Simulation summary

Sr2LaFeO6 [Fm-3m]; MACE-MPA-0 (machine-learned potential) (remark: not the ground state); v_L (polycrystal): 5.559 km s⁻¹; S-wave velocity of the polycrystalline material: 2.694 km s⁻¹; elastic Debye temperature θ_D: 369.3 K
AuPt₂RhZn₂ [I4/mmm, no. 139]; DFT-PBEsol; v_L (polycrystal): 4.149 km s⁻¹; S-wave velocity of the polycrystalline material: 1.743 km s⁻¹; elastic Debye temperature θ_D: 241.4 K
Ba₄O₃ [P-43m, no. 215]; DFT (LDA); v_L (polycrystal): 3.227 km s⁻¹; S-wave velocity of the polycrystalline material: 1.400 km s⁻¹; elastic Debye temperature θ_D: 152.3 K
IrPtGe [F-43m]; PET-OMat-S (machine-learned potential); v_L (polycrystal): 4.338 km s⁻¹; S-wave velocity of the polycrystalline material: 2.117 km s⁻¹; elastic Debye temperature θ_D: 278.4 K
Ba₆S₈Zr [Fm-3m, no. 225]; DFT-PBEsol; v_L (polycrystal): 4.389 km s⁻¹; S-wave velocity of the polycrystalline material: 2.492 km s⁻¹; elastic Debye temperature θ_D: 260.3 K
IrNi₃Y₂ [R-3m, no. 166]; DFT-PBEsol; v_L (polycrystal): 4.863 km s⁻¹; S-wave velocity of the polycrystalline material: 2.432 km s⁻¹; elastic Debye temperature θ_D: 326.4 K
ordered Zr₂Sn₀.₂₅Ge₀.₇₅ [I4mm, no. 107]; DFT-PBEsol; v_L (polycrystal): 5.033 km s⁻¹; S-wave velocity of the polycrystalline material: 2.583 km s⁻¹; elastic Debye temperature θ_D: 316.2 K
As₅Ga₆N [P31m, no. 157]; DFT-PBEsol; v_L (polycrystal): 5.067 km s⁻¹; S-wave velocity of the polycrystalline material: 2.894 km s⁻¹; elastic Debye temperature θ_D: 351.1 K
B4As3P [P-43m]; PET-OMat-S (machine-learned potential); v_L (polycrystal): 8.077 km s⁻¹; S-wave velocity of the polycrystalline material: 5.222 km s⁻¹; elastic Debye temperature θ_D: 718.2 K
LiTl2AlCl6 [Fm-3m]; SevenNet-0 (machine-learned potential); v_L (polycrystal): 3.007 km s⁻¹; S-wave velocity of the polycrystalline material: 1.558 km s⁻¹; elastic Debye temperature θ_D: 178.7 K
AgAu₃Li₄S₄ [C2/m, no. 12]; DFT-PBEsol; v_L (polycrystal): 2.978 km s⁻¹; S-wave velocity of the polycrystalline material: 1.334 km s⁻¹; elastic Debye temperature θ_D: 169.2 K
BrCl₄Cs₂ISn [I4mm, no. 107]; PBEsol+D3(BJ)-ATM; v_L (polycrystal): 2.502 km s⁻¹; S-wave velocity of the polycrystalline material: 1.373 km s⁻¹; elastic Debye temperature θ_D: 144.5 K
ordered Cs₁.₅Rb₀.₅PdTeSe [P1, no. 1]; DFT-PBEsol; v_L (polycrystal): 2.535 km s⁻¹; S-wave velocity of the polycrystalline material: 1.205 km s⁻¹; elastic Debye temperature θ_D: 125.2 K
ordered Ni₂Sn₀.₅Si₀.₅O₄ [F-43m, no. 216]; DFT-PBEsol; v_L (polycrystal): 6.662 km s⁻¹; S-wave velocity of the polycrystalline material: 3.001 km s⁻¹; elastic Debye temperature θ_D: 466.1 K
Ag₃CuSc₄ [Im-3m, no. 229]; DFT-PBEsol; v_L (polycrystal): 4.678 km s⁻¹; S-wave velocity of the polycrystalline material: 2.303 km s⁻¹; elastic Debye temperature θ_D: 289.9 K
Ba2SrMgAg2 [I4/mmm]; DFT-PBEsol; v_L (polycrystal): 2.876 km s⁻¹; S-wave velocity of the polycrystalline material: 1.580 km s⁻¹; elastic Debye temperature θ_D: 163.7 K
NiSiZr [C2/m, no. 12]; DFT-PBEsol; v_L (polycrystal): 6.332 km s⁻¹; S-wave velocity of the polycrystalline material: 3.257 km s⁻¹; elastic Debye temperature θ_D: 443.6 K
Al₃BP₃Sb [Amm2, no. 38]; DFT-PBEsol; v_L (polycrystal): 6.937 km s⁻¹; S-wave velocity of the polycrystalline material: 3.964 km s⁻¹; elastic Debye temperature θ_D: 484.0 K
In3Al4SbAs6 [Cm]; DFT-PBEsol; v_L (polycrystal): 4.689 km s⁻¹; S-wave velocity of the polycrystalline material: 2.592 km s⁻¹; elastic Debye temperature θ_D: 291.3 K
AlCoFeTi [F-43m, no. 216]; PET-OMAD-S (machine-learned potential); v_L (polycrystal): 7.297 km s⁻¹; S-wave velocity of the polycrystalline material: 4.295 km s⁻¹; elastic Debye temperature θ_D: 622.5 K
LiNa₂Nb₃O₆ [Cm, no. 8]; DFT-PBEsol; v_L (polycrystal): 6.886 km s⁻¹; S-wave velocity of the polycrystalline material: 3.995 km s⁻¹; elastic Debye temperature θ_D: 602.0 K
BGaTi₃ [Pm-3m, no. 221]; DFT-PBEsol; v_L (polycrystal): 7.397 km s⁻¹; S-wave velocity of the polycrystalline material: 4.507 km s⁻¹; elastic Debye temperature θ_D: 602.6 K
LiLuPdSn [F-43m]; MACE-MPA-0 (machine-learned potential); v_L (polycrystal): 4.093 km s⁻¹; S-wave velocity of the polycrystalline material: 2.199 km s⁻¹; elastic Debye temperature θ_D: 277.3 K
MnPt₄Ti₂V [Cmmm, no. 65]; DFT-PBEsol (remark: doubtful); v_L (polycrystal): 5.138 km s⁻¹; S-wave velocity of the polycrystalline material: 2.840 km s⁻¹; elastic Debye temperature θ_D: 387.9 K